Simulation summary

•Si≡C3 defect near the Al2O3/4H-SiC(0001) interface, 0.8 Å into the 4H-SiC from interface 1, the Si face, (0001), of 4H-SiC against Al2O3, total charge 0, reaction: Si• + HCl → Si-Cl + H; r2SCAN+rVV10 (remark: one path at one site in one model; a doubtful saddle; no saddle lies above both ends; the path dips below its end; not checked against measurements); reverse activation energy 0.78 eV
β-Si3N4(0001) with 6.0 × 10¹⁴ Cl/cm² and 6.0 × 10¹⁴ NH/cm², etch step (*N)2SiCl2 + HCl(g) → (*N)SiCl3 + *NH (HCl breaking the Si-N back bond; once the site has reacted with 1 HCl; the site also has a dative bond to *NH2), 1.50 nm² cell; rev-vdW-DF2//r2SCAN+rVV10 (remark: r2SCAN+rVV10 missed its lab check on barriers; a barrierless path may exist; a higher saddle may lie on the way; includes the relief of any strain from the step before; other bonds change too; the saddle covers only a later part of the step; the saddle covers only part of the step); reverse activation energy 3.19 eV
otherwise bare InN(10-10), reaction Mg(C5H5)2(g) + NH2* → NH(MgC5H5)* + C5H6(g) (exchange with a surface group; the two bonds swap partners) at a surface In atom, a neighbouring N bears H, 1.61 nm² cell; rev-vdW-DF2//r2SCAN+rVV10 (remark: not checked against measurements; a higher saddle may lie on the way; a lower path may exist; the saddle covers only a later part of the step; the saddle covers only part of the step; the surface rearranged as it relaxed); E_b,rev referenced to the adsorbed products 1.21 eV
a Ge dangling bond (backed by three Ge) near the interface of GeO2 on Ge(001), 0.9 Å into the Ge from interface 1, total charge 0, reaction: Ge• + H2O → Ge-OH + H; r2SCAN+rVV10 (remark: one path at one site in one model; the bonds that change differ from those named; the released atom ends up bonded, not free; may include a change elsewhere in the stack; not checked against measurements); reverse activation energy 0.39 eV
otherwise H-covered Ge(110), reaction GeH3SiH3(g) → GeH3* + SiH3* (dissociative adsorption) at two bonded surface atoms (bare Ge and bare Ge), 1.36 nm² cell; rev-vdW-DF2//r2SCAN+rVV10 (remark: r2SCAN+rVV10 missed its lab check on barriers; a lower path may exist; other bonds change too; the product isn't quite the equation's); reverse activation energy 0.56 eV
α-cristobalite SiO2(101) with 4.9 ≡Si-OH per nm² (one OH per surface Si bearing it), etch step (*NH)2(*O)SiF + HF(g) + NH3(g) → (*NH)(*O)SiF2···*NH2 + NH3(g) (HF adding across the Si-N back bond, with NH3 as the proton's relay; NH in place of two of the site's O neighbours), 1.63 nm² cell; ωB97M-V//r2SCAN+rVV10 with a CCSD(T) cluster correction (remark: r2SCAN+rVV10 missed its lab check on barriers; a higher saddle may lie on the way; the saddle covers only a later part of the step; the saddle covers only part of the step); reverse barrier height referenced to the adsorbed products 0.24 eV
regular Si-O bond near the interface of HfO2/nitrided SiO2 on Si(001), 1.4 Å into the amorphous SiO2 from interface 2, the first interface of SiO2 with HfO2, total charge 0, reaction: Si-O + H2 → Si-H + H-O; r2SCAN+rVV10 (remark: one path at one site in one model; an end point may not be fully relaxed; not checked against measurements); reverse activation energy 0.52 eV
GaN(0001) surface with 3/4 ML OH and 1/4 ML H2O atop the surface Ga atoms, etch step *Ga + *OH + HBr(g) → *Ga-Br + H2O(g) (HBr turning OH into H2O), 1.05 nm² cell; rev-vdW-DF2//r2SCAN+rVV10 (remark: not checked against measurements; a higher saddle may lie on the way; other bonds change too; the polar slab has an unscreened field; the saddle covers only a later part of the step; the saddle covers only part of the step; the saddle may be that of another motion; the surface is metastable, as it has a lower form); reverse barrier height referenced to the adsorbed products 0.02 eV
clean platinum (111) surface, reaction CoCp(CO)2 → Co(C5H5)(CO)* + CO* (dissociative adsorption), 1.07 nm² cell; r2SCAN+rVV10 (remark: this method missed its lab check on barriers; a structure isn't fully relaxed); reverse activation energy 0.55 eV
H-terminated Si(001)-(2×1) stepped surface whose SB step edges are not rebonded, reaction BH3(g) + H* → BH2* + H2(g) (exchange with a surface group; the two bonds swap partners) at a surface Si atom at a step's edge, 4.73 nm² cell; r2SCAN+rVV10 (remark: not checked against measurements; a higher saddle may lie on the way; the saddle covers only a later part of the step; the saddle covers only part of the step); E_b,rev referenced to the adsorbed products 0.15 eV
SiO2 on pseudomorphic Si0.5Ge0.5(001) with the in-plane lattice constant of Si, Si dangling bond (backed by two Si and one Ge, a model of the Pb1 centre) near the interface, 1.0 Å into the Si0.5Ge0.5 from interface 1, total charge -1, reaction: Si-H + H in a bond of the channel → bare Si + H2; r2SCAN (remark: one path at one site in one model; the bonds that change differ from those named; the products have a lower arrangement; the same calculation in HSE06 missed its lab check); reverse activation energy 1.00 eV; energy difference between final and initial states, E_f − E_i 0.14 eV
(001) surface of monoclinic HfO2, hydroxylated with 7.6 bridging OH per nm², reaction O-H* + O-AlMe2* → (O)2AlMe* + CH4 (later ligand exchange; following O-H* + AlMe3 → O-AlMe2* + CH4; the grafted Al is bonded to two O and one OH of the surface), 1.06 nm² cell; r2SCAN+rVV10 (remark: this method missed its lab check on barriers; other bonds change too); reverse activation barrier E_a,r with respect to the adsorbed products 1.79 eV